Simulation summary

1. InS6Y3 in Cmc21, orthorhombic: DFT (r2SCAN) stiffness coefficient c11 136 GPa, stiffness coefficient c12 34.1 GPa, stiffness coefficient c13 41.4 GPa, stiffness coefficient c22 111 GPa, stiffness coefficient c23 35.1 GPa, stiffness coefficient c33 143 GPa
2. Al2Cu5Zn2 in C2/m, monoclinic: DFT (r2SCAN) electronic DOS at the Fermi energy 0.20 per eV per atom
3. F5NiZn in C2/c, monoclinic: r2SCAN+U shifted to the HSE06 gap long-wavelength refractive index 1.76, electronic part of the relative permittivity (εel) 3.08, n at 589 nm 1.84, double refraction at long wavelengths 0.372, birefringence (λ = 589 nm) 0.479, Abbe coefficient 11
4. KGeWO5 in C2/c: r2SCAN+U electron mass parallel to the c-axis 0.79 m_e, effective mass of electrons along the crystallographic b axis 5.4 m_e, me* (⊥ bc) 9.6 m_e
5. La6GeSe2S3 in C2/m: hybrid DFT (HSE06) calculated energy gap 0.00 eV
6. Cr2Fe5 in I4/mmm: DFT (r2SCAN) cell volume per atom 12.1 Å^3/atom
7. AuFePt2 in P4/mmm, tetragonal: DFT (r2SCAN) log-log slope of magnetic moment versus volume 0.34, bulk modulus of elasticity 200 GPa
8. YZr5 in P-62m, hexagonal: DFT (r2SCAN) bulk elastic modulus 83 GPa